| formula | symmetry | system | method | remark | result |
|---|---|---|---|---|---|
| CH3Cl* on Al-terminated RuAl(100) | - | - | RPBE//rev-vdW-DF2 | the same calculation in rev-vdW-DF2 missed its lab check | binding energy to the surface (negative if bound) 0.04 eV; formation energy relative to CH4(g), HCl(g) and H2(g) 0.98 eV |
| RuI2 adsorption on Ru/Si-terminated CsCl-type RuSi(110) | - | - | RPBE//rev-vdW-DF2 | the same calculation in rev-vdW-DF2 missed its lab check | E_form (ref. Ru(s), HI(g), H2(g)) -1.34 eV |
| reactant-complex minimum on the gas-phase potential energy surface for the oxidative addition MoI4 + NH3 → MoH(NH2)I4 | - | triplet | ωB97M-V//ωB97X-D3(BJ) | not checked against measurements | relative enthalpy at 298 K (vs. separated reactants) -98.1 kJ mol⁻¹ |
| the gas-phase dissociative electron attachment e⁻ + Ta(NtBu)H3 → Ta(NtBu)H2⁻ + H | - | - | B2GP-PLYP-D3(BJ)//ωB97X-D3(BJ) | not checked against measurements; a ground state's spin is unsure | thermochemical threshold Eth(0 K) 2.70 eV |
| N dopant at the O site of amorphous In-Ga-O with cation ratio In:Ga = 1:5 | - | at an O site originally bonded to Ga at 1.84 Å, Ga at 1.84 Å, Ga at 1.92 Å | HISS | a learned potential made the glass; not checked against measurements, and a related check on crystals missed; a single hole may be bound too weakly; one site in one model | E_CBM - E(0/-) 1.60 eV; E(0/-) - E_VBM 2.66 eV |
| removal of one chlorine atom from an isolated SiHClBr2 molecule to leave SiHBr2 | - | - | B2GP-PLYP-D3(BJ)//ωB97X-D3(BJ) | not checked against measurements | dissociation energy at 0 K 4.54 eV |
| single-layer SnSe with the SnS-type structure | - | at +4% biaxial strain, relaxed from a polar start | HSE06 on r2SCAN+rVV10 geometries | not checked against measurements | in-plane 2D polarization 331 pC/m; mean effective charge of a metal cation over its polar off-centre shift 4.1 e |
| NiAs-type NiBi | - | (11-20) top surface, current in that plane and perpendicular to [0001], single crystal with fully diffuse surfaces | r2SCAN + a Boltzmann size-effect model | not checked against measurements; its bulk resistivity comes from a calculation that missed its lab check | ρ_film (5 nm, 295 K) 19.1 micro-ohm cm; ρ_film (10 nm, 295 K) 14.2 micro-ohm cm; ρ_film (20 nm, 295 K) 11.6 micro-ohm cm |
| interstitial Cu in amorphous Y2Si2O7 | - | charge +1, Fermi level at mid-gap, mean over cells' lowest sites | HSE06 on r2SCAN geometries | not checked against measurements; a learned potential made the glass; the glass settled further in some cells | solution energy (atomic Cu reference) -2.26 eV |
| CCHNC adsorbed on the Ni (111) facet | - | - | rev-vdW-DF2 | - | net atoms-in-molecules (AIM) charge of the adsorbate -0.80 e; ΔΦ_ads at an area of 0.85 nm² per adsorbate -0.09 eV; highest harmonic wavenumber of the adsorbate 3084 cm-1 |
| clean molybdenum (110) surface | - | inhibitor layer of pyridine (bound by pyridine → C5H4N* + ½ H2), 1.54 nm² cell | r2SCAN+rVV10 | this method missed its lab check on layers' densities and losses | areal density at saturation (limit: no sites left, or further molecules bound more than 2.0 eV less strongly than the first) 4.6 molecules per nm² |
| polar orthorhombic ZrO2 (space group Pca2_1) with 6.25% of the cations replaced by Y and 6.25% by Ta | - | clamped to the polar phase's (001) plane at -2% biaxial strain, in its own lowest orientation, one quasi-random Zr28Y2Ta2O64 cell | r2SCAN+rVV10 | not checked against measurements | energy above the polar Pca2_1 film -23.0 meV per formula unit |
| a C dangling bond (backed by three Si) near the interface of SiO2 on the polar faces of 4H-SiC | - | 0.8 Å into the 4H-SiC from interface 2, the C face, (000-1), of 4H-SiC against SiO2, total charge 0, reaction: among the atoms of C• + HCl, a step that breaks Cl-H and forms Si-Cl and O-H | r2SCAN | one path at one site in one model; a more direct path may be much lower; not checked against measurements | forward activation energy 1.61 eV; back-reaction barrier, Eb,rev 0.31 eV |
| the gas-phase dissociation HfF4(NHMe2) → HfF3(NHMe2) + F | - | - | r2SCAN-D4//ωB97X-D3(BJ) | not checked against measurements | dissociation energy at 0 K 6.99 eV |
| gas-phase DEA reaction CF3O + e⁻ → COF2⁻ + F | - | parent molecule: trifluoromethoxy radical | r2SCAN-D4//ωB97X-D3(BJ) | not checked against measurements | thermochemical threshold Eth(0 K) 1.03 eV |
| SiC | P6_3mc | one Se atom replacing one Si atom at the (5,3)-type triple Shockley SF on (0001), 4H polytype, Zhdanov numbers counted towards the Si face, charge 0, relative to its cubic site in the bulk | PBEsol on rescaled r2SCAN geometries (VASP) | not checked against measurements; a lower structure may be missing | relative energy of the site in a cubic-stacked layer 0.9 Å from the fault centre towards the anion-terminated face 0.110 eV; E_seg (hexagonal stacking, 1.6 Å from the fault midplane toward the cation face) 0.274 eV; site energy at 4.1 Å from the fault center toward the cation face (cubic stacking) -0.030 eV |
| alpha-AlF3 | R-3c | Ru on Al's site | G0W0 from r2SCAN + r2SCAN relaxation energies | less sure for a partly filled d or f shell; the host's gap may be too narrow; not converged with the cell's size; not checked against measurements | E(0/-) - E_VBM 8.84 eV |
| gas-phase dissociation guan → (CH3)2NCNCH(CH3)2 + NiPr | - | parent molecule: the neutral radical of the N,N'-diisopropyl-2-dimethylamidoguanidinato ligand | PBE0-D3(BJ)//ωB97X-D3(BJ) | not checked against measurements | dissociation energy at 0 K 3.23 eV |
| the gas-phase ion-pair formation e⁻ + MoO(acac)2 → MoO(acac)⁺ + acac⁻ + e⁻ | - | acac: acetylacetonato | ωB97M-V//ωB97X-D3(BJ) | not checked against measurements | thermochemical threshold Eth(0 K) 8.20 eV |
| gas-phase dissociation Se(vinyl) → Se + C2H3 | - | - | ωB97M-V//ωB97X-D3(BJ) | not checked against measurements | dissociation energy at 0 K 3.20 eV |
| D022 TaNi3 | - | - | LAK | not checked against measurements | ρλ along the a axis at constant λ 13.7 ×10⁻¹⁶ Ω m²; (ρ₀λ)_c, constant mean free path 13.3 ×10⁻¹⁶ Ω m²; direction-averaged ρ₀λ product (constant mean free path approximation) 13.6 ×10⁻¹⁶ Ω m² |
| BN | F-43m | Sn_B defect, charge +1 | PBEsol | from a small supercell, whose images affect the defect strongly | onsite force constant Φii of the tin atom along any direction 45.6 eV/Å² |
| amorphous SiO2 | - | one Xe atom | rev-vdW-DF2 on r2SCAN+rVV10 geometries | not checked against measurements; a learned potential made the glass | 5-cell median of the bottleneck energy on the easiest permeation path through the glass, relative to the permeant in vacuum 2.51 eV; median Ea for diffusion (highest transition state on the easiest route through the glass vs. the most stable site, n = 5 cells) 2.73 eV |
| gaseous FeF | - | name: iron monofluoride | ωB97X-D3(BJ) | a ground state's spin is unsure | zero-point energy EZP 0.041 eV; harm. freq. 654 cm-1 |
| HfSiO4 | I41/amd | vacancy of Si, charge 0, spin 1, about C1 symmetry, nucleus: O with 1 Si at 1.64 Å and 2 Hf at 2.14 to 2.24 Å, 2.67 Å from the atom with the most spin | r2SCAN on HSE06 geometries | a lower, rearranged state exists; the state is in doubt; in a test radical the isotropic part was over 25% off the all-electron value | isotropic ¹⁷O HFCC -3.22 MHz; anisotropic part b of the ¹⁷O hyperfine interaction (A∥ = a_iso + 2b) -2.12 MHz |
| loss of one H atom from adsorbed CNH to the Cu(111) surface, leaving CN* and H* | - | - | rev-vdW-DF2 | this method missed its lab check | activation energy from the adsorbed reactant 0.97 eV |
| gas-phase dissociative electron attachment e⁻ + n-C3F7OCF=CF2 → n-C3F7 + CF2CFO⁻ | - | parent molecule: perfluoro(propyl vinyl ether) | B2GP-PLYP-D3(BJ)//ωB97X-D3(BJ) | not checked against measurements | thermochemical threshold Eth(0 K) -0.02 eV |
| HfO2 (amorphous, 6.7 surface OH per nm²) | - | surface Hf atom (bonded to 6 O, and to C of the adsorbate; 3.3 Å below the adsorbate-free surface's top heavy atom) beside intact adsorbed CO, coverage 0.84 per nm² | HSE06 ΔSCF on r2SCAN+rVV10 geometries | its lab check passed, but had no case like this; one small patch, and a learned potential made the glass; less sure for a transition metal in a compound | binding energy offset of the hafnium 4f7/2 photoemission peak from the substrate's own peak 0.31 eV |
| cyclo[CCHCH(O)CH2CH2CH] adsorbed on Ru(0001) | - | - | rev-vdW-DF2 | - | net atoms-in-molecules (AIM) charge of the adsorbate -0.93 e; ΔΦ_ads at an area of 1.02 nm² per adsorbate -0.76 eV; highest harmonic wavenumber of the adsorbate 2979 cm-1 |
| wurtzite GaN | P63mc | In on Ga's site next to a vacancy of N, net spin 0 μB at charge +3 and 1 μB at charge +2 | HISS | - | ΔQ (+3/+2) 4.63 amu^½ Å; peak atomic displacement for the +3/+2 charge-state pair 0.35 Å |
| one H2O molecule on free-standing monolayer 1H-WSe2 with two Se vacancies, one in each face and as close as they can be | - | - | RPBE-D3(0) on r2SCAN+rVV10 geometries | r2SCAN+rVV10 missed its lab check on the few such cases measured; one such state, which may not be the lowest | energy relative to the free gas (dissociated and chemisorbed) -1.81 eV |
| 2H-MoTe2 | - | Zr_Mo defect | r2SCAN+rVV10 | - | Q_Bader(Zr), q = 0 1.58 e; Q_Bader(Zr), q = -1 1.56 e; Q_Bader(Zr), q = -2 1.53 e |